CsEuPSe$_4$ in P2$_1$/m was studied in HSE06, where its calculated E$_{gap}$ equals 1.48 eV. Within r2SCAN+U+rVV10, MoF$_4$ (molybdenum fluoride) in Fmmm is found to have a valence-band density-of-states effective mass of 11 m0, an effective density of states for holes at T = 300 K of 8.8e+20 cm^-3 and an energy offset ΔE to the next same-spin valence band of 0.92 eV. Within r2SCAN+rVV10, FrY5S8 in C2/m is found to have a CBM effective mass of 0.70 m0. Within r²SCAN, ScMn2Ge2 in I4/mmm is found to have a per-atom electron population of the occupied Sc(3d) states of 1.9, a band center ε_3d − E$_F$ of occupied Sc states of -1.92 eV, a per-atom electron population of the occupied Mn(3d) states of 5.7, a band center ε_3d − E$_F$ of occupied Mn states of -2.73 eV, a per-atom electron population of the occupied Ge(4s) states of 1.4 and a band center ε_4s − E$_F$ of occupied Ge states of -9.50 eV. Within r²SCAN, Nb2Pd9Zn in P4/mmm is found to have an ε$_2$^inter(3 eV) of 26 and an ε$_2$^inter(5 eV) of 6.8. Within r²SCAN, La$_3$Pd$_2$Au$_9$ intermetallic in Immm is found to have a hyperbolic window width of 0.00 eV and an average interband dielectric loss factor ε″ over the 800–2500 nm band of 39. ZnSeBr in P2/m was studied in r2SCAN+rVV10, where its E_above_hull equals 47 meV atom⁻¹, its atomisation energy per atom equals 2.69 eV/atom and its D$_{calc}$ equals 4.76 g/cm^3. Within r2SCAN+U+rVV10, FeTeBr$_7$ in P1 is found to have a Curie–Weiss θ of -20 K.